Computed values

According to DFT (PBEsol), the (110) face of Ti₈ZnSb₂ (titanium zinc antimonide) (#12) (7.8 Å film) has a mean density of states in a window of roughly ±0.2 eV centred on E_F of 1.329 states/eV per atom.
According to vdW-DF3-opt2, a neutral F interstitial in TaW4S9Te (R3m) (45-atom cell) (remark: doubtful: the cells may differ in a second way, such as a distortion that only some of them made, so their differences needn't come from the stated change) has a mean density of states in a window of roughly ±0.4 eV centred on E_F of 0.203 states/eV per atom.
At the r2SCAN+rVV10 level, BPSe₄ (#82) shows an electron effective mass m* of 1.08 m₀.
According to DFT (PBEsol), the (10-10) surface of Sc3Ru2PdIn3 (P-62m) (13.2 Å film) has an E_vac − E_F of 3.9 eV.
According to CAM-B3LYP, KBa2TlI6 (R3) has a calculated largest energy gap near the Fermi level of 7.573 eV and a calculated ε(lowest unoccupied) − ε(highest occupied) of 7.573 eV.
At the HSE06 hybrid DFT level, the (100) face of La₃Ni₂Ge₂ (lanthanum nickel germanide) (#71) (8.5 Å film) shows an E_vac − E_F of 3.1 eV.
According to HSE06 hybrid DFT, the (100) surface of HfGeSi2O8 (Cmm2) (9.2 Å film) has an avg. NN distance r_NN of 1.776 Å, a geometric slab thickness excluding atomic radii of 8.552 Å and a separation of the closest pair of atoms of 1.665 Å.
According to DFT (PBEsol), Rb₂MgMnF₆ (rubidium magnesium manganese fluoride) (#123) (remark: not the ground state) has an elastic constant C44 of 36.79 GPa, a maximum local spin moment of 4.553 μB, a ν_H of 0.277, a longitudinal wave velocity of the polycrystalline aggregate of 5.346 km s⁻¹, a transverse wave speed c_T in a polycrystalline solid of 2.969 km s⁻¹ and an elastic Debye temperature θ_D of 406.9 K.
According to HSE06 hybrid DFT, a substitutional oxygen impurity at the nitrogen site in Al₂NP (#115) (1 in 8) has a mean density of states in a window of roughly ±0.4 eV centred on E_F of 0.054 states/eV per atom.
According to DFT (PBEsol), Sr3Zn3Ga (P-1) has a unit cell dimension a of 4.598 Å, a cell parameter along the b axis of 6.026 Å, a c-axis length of 14.80 Å, a volumetric mass density of 4.688 g/cm3, an avg. NN distance r_NN of 2.849 Å and a separation of the closest pair of atoms of 2.583 Å.
At the DFT (PBEsol) level, intermetallic Hf₂TiAl₃ (#194) shows an enthalpy of formation of -0.4 eV atom⁻¹.
According to HSEsol, La3Rh2Ga3 (P-62m) has a mean density of states in a window of roughly ±0.4 eV centred on E_F of 0.612 states/eV per atom.
According to HSE06 hybrid DFT, EuRhSi₃ (europium rhodium silicide) (#107) has a calculated band gap of 0.0 eV.
According to HSE06 hybrid DFT, the (100) surface of ScAuAg (P4/nmm) (8.8 Å film) (remark: doubtful: it includes the strain energy of another functional's geometry) has a surface energy of 1.6 J m⁻².
At the r2SCAN meta-GGA level, a neutral gold vacancy (next to 5 Au and 5 Mn) in intermetallic Mn₂Au₃Al (#99) (24-atom cell) shows a mean radial shift ⟨Δr⟩ of the defect's first neighbours (negative if inward) of -0.070 Å and a maximum atomic displacement in the host lattice of 0.107 Å.
According to AM05, Ge3Si3C8 (R3m) has an enthalpy of formation of 0.4 eV atom⁻¹.
At the PET-OMat-S (machine-learned potential) level, a (100)-oriented intermetallic Zr₂ZnAl surface (#139) (6.4 Å film) shows a surface energy of 1.4 J m⁻².
At the MACE-MPA-0 (machine-learned potential) level, Cd₂Mg₂S₃Te (#160) shows a bulk modulus of 46 GPa.
At the r2SCAN+SOC level, YRu2CP (Cmcm) shows an enthalpy of formation of -0.8 eV atom⁻¹.
According to DFT (PBEsol), a (101)-oriented Li₄SSe surface (#123) (13.4 Å film) has a calculated band gap of 3.1 eV.
At the HSE06 hybrid DFT level, a neutral Zn-on-As antisite in GdZnAsO (P4/nmm) (32-atom cell) (remark: doubtful) shows a total spin magnetic moment of the cell of 55 μB.
At the DFT-LDA level, a substitutional chlorine impurity at the iodine site (3-fold site) in Zr₆CI₁₂ (#148) (1 in 24) (remark: doubtful: it includes the strain energy of another functional's geometry) shows a ΔE_sub of -0.8 eV.
According to r2SCAN+D3(BJ)-ATM, Sr₂ScBiO₆ (strontium scandium bismuth oxide) (#14) has an enthalpy of formation of -2.7 eV atom⁻¹.
According to r2SCAN+D3(BJ), neutral copper on the yttrium site (12-fold site) in intermetallic Y₅AgCu₂ (#140) (32-atom cell) has a mean density of states in a window of roughly ±0.4 eV centred on E_F of 1.051 states/eV per atom.